{"formula": "Sb4S3Se3", "sg": "P2/m, #10", "xc": "PET-MAD-S 1.6+D3(BJ) (machine-learned potential)", "volume [A^3/atom]": 25.9}
{"formula": "monoclinic gallium(III) selenide", "case": "neutral Ga vacancy (VGa) (site 1 of 2), 30-atom cell, Se-rich", "xc": "SevenNet-l3i5 (machine-learned potential)", "formation energy [eV]": 1.20}
{"formula": "In", "sg": "P63/mmc", "case": "(0001) surface, 8.1 Å film", "xc": "LDA", "γ_surf [J m-2]": 0.44, "experimental value": "In (I4/mmm): mean surface energy 0.63 J/m² (generally measured just below melting point)"}
{"formula": "Th2SbN2", "sg": "I4/mmm, #139", "case": "neutral interstitial Th (Th_i), under -2% of biaxial strain in the (001) plane, 25-atom cell", "xc": "GGA-PBEsol", "DOS near E_F (about ±0.4 eV) [states/eV per atom]": 0.245}